[a collision-limit estimate on r²SCAN-D4//PBE0-D3(BJ)] gas-phase reaction AlMe2(acac) → AlMe(acac) + Me, acac: acetylacetonato (remark: not checked against measurements): log10 of an upper bound on the high-pressure rate constant in s⁻¹ (200 °C) = -19.1, log10 of an upper bound on the high-pressure rate constant in s⁻¹ (300 °C) = -12.6, log10 of an upper bound on the high-pressure rate constant in s⁻¹ (400 °C) = -8.0
[r²SCAN on r²SCAN+rVV10 geometries] bare Ru(0001), F atom (in F4W; bonded to W; one of 2 alike) of the adsorbed product of the step WF5* → WF4* + F* (earlier: WF6 dissociates at its bond to F), coverage 0.99 per nm² (remark: the product may have lower forms): Bader charge of F (ground state) = -0.61 e, Bader charge of F (with the core hole, counting its charge) = 0.02 e, adsorbate's gain of Bader electrons with the core hole (which overstates the charge transfer) = 0.80
[optB88-vdW//rev-vdW-DF2] CH2CHCHCH2 adsorbed on Al-terminated θ-CuAl2(001) (remark: the same calculation in rev-vdW-DF2 missed its lab check): adsorption energy (negative if bound) = -1.90 eV, formation energy (against CH4(g) and H2(g)) = 2.80 eV
[transition-state theory on rev-vdW-DF2//r²SCAN+rVV10] clean Cu(111), tetrakis(dimethylamido)hafnium adsorbed on a full inhibitor layer of methanesulfonic acid (bound by MeSO3H → CH3SO3* + ½ H2; 5.4 per nm²), supercell area 1.48 nm², p_gas = 10 Pa (remark: not checked against measurements; the reference layer relaxed to a lower form; with estimated vibrations): log10 of the equilibrium fractional coverage by the intact molecule, ignoring reactions (250 °C) = -10.9
[rev-vdW-DF2//r²SCAN+rVV10] hydroxylated wz-ZnO(0001) slab with a bridging OH surface density of 5.6 nm⁻², reaction MoO2Cl2 → MoO2Cl* + Cl*, 1.08 nm² of surface per supercell (remark: r2SCAN+rVV10 missed its lab check on barriers; a higher saddle may lie on the way; a lower path may exist; other bonds change too; the polar slab has an unscreened field): transition-state energy (relative to the separated reactants) = -2.95 eV
[dielectric-dependent range-separated hybrid r²SCAN] Cu substituting for Mo in free-standing monolayer 2H-MoS2 (remark: such values missed their lab check): transition level above valence band (+1/0) = 0.60 eV, transition level below conduction band (+1/0) = 2.16 eV, transition level relative to the vacuum level (+1/0) = -6.06 eV, transition level above valence band (0/-1) = 1.64 eV, transition level below conduction band (0/-1) = 1.11 eV, transition level relative to the vacuum level (0/-1) = -5.02 eV
[scalar-relativistic r²SCAN] Ne + K system (two neutral atoms in free space), lowest-energy state found, μ > 0 for K(δ+) polarity: dipole moment (2.6 Å apart) = -1.41 D, dipole moment (2.8 Å apart) = -1.27 D, dipole moment (3 Å apart) = -1.12 D
[r²SCAN-D4/SMD//B3LYP-D4] Zr–N bond cleavage in Zr(OH)3-NH2 (a cluster model of an oxidized zirconium nitride surface) by H3PO4 in aqueous solution, 3 extra explicit H2O, [etchant] = 1 M, incoming ligand coordinates to the metal first (remark: this method missed its lab check; the metal has fewer neighbors than in many solids, so may react far more easily than its film; the metal may hold too few waters; ωB97M-V's barriers on metals are below measured ones): Gibbs energy barrier at 25 °C (largest rise from the reactants or any minimum reached first) = 43.4 kJ/mol, log10 of the Eyring rate per bond in s⁻¹ (25 °C, 1 mol/L of etchant) = 5.2